Na2LiN3C3O3 (space group Cm) / MACE-MPA-0 (machine-learned potential) / formation energy per atom: -1.09 eV atom⁻¹
PtHgIn (space group P4_2/mmc) / DFT-r2SCAN (remark: doubtful: it includes the strain energy of another functional's geometry) / formation energy per atom: -0.28 eV atom⁻¹
VPtNi (space group Imm2) / DFT-PBE / formation energy per atom: -0.44 eV atom⁻¹
Bi2TaNbO8 (space group Pm) / DFT (LDA) (remark: doubtful: it includes the strain energy of another functional's geometry) / formation energy per atom: -2.45 eV atom⁻¹